At the r²SCAN+rVV10 level, the reaction O-TaCl2(OH)2* + H2O → O-TaCl(OH)3* + HCl (co-reactant's ligand exchange; following O-H* + TaCl5 → O-TaCl4* + HCl and then O-TaCl4* + H2O → O-TaCl3(OH)* + HCl and then O-TaCl3(OH)* + H2O → O-TaCl2(OH)2* + HCl; the grafted Ta is bonded to one O and one OH of the surface) on hydroxylated α-cristobalite SiO2(101) (single silanols, 4.9 OH/nm²) (1.63 nm² supercell) (remark: the saddle may be that of another motion; charges from the smooth valence density) shows a Bader charge of the reacting Ta atom at the transition state of 2.90 e, a Bader charge of the reacting Cl atom at the transition state of -0.51 e, a Bader charge of the reacting O atom at the transition state of -1.25 e and a Bader charge of the reacting H atom at the transition state of 0.46 e.